Simulation summary

Compound; Space group; System; Theory; Result
orthorhombic Zn3LaAs3; #62; substitutional O on the As site, 4c site at fractional coordinates (0.41, 0.25, 0.38), growth optimized for forming this defect; r²SCAN with HSE06 band edges; "defect formation energy ΔHD,q (q = +1, EF = EV) 1.56 eV; defect formation energy ΔHD,q (q = 0, EF = EV) 2.00 eV; defect formation energy ΔHD,q (q = -1, EF = EV) 2.50 eV"
monoclinic Fe3Y4B6 (001) surface; #12; terminated by half a layer of Fe over 2 Y; r2SCAN; surface energy per unit area 1.12 J/m²
BeAs2; C2/c; (110) surface, ending in 2 As over BeAs, from the bulk band edges; r2SCAN; E_vac − E_CBM 4.65 eV
monoclinic CrFeY2O6 (10-1) surface; #14; terminated by O over 2 O and Y; r²SCAN+U; "offset of the empty surface band minimum below the bulk CBM 0.25 eV; direction-averaged surface stress (tensile positive) 4.1 N/m"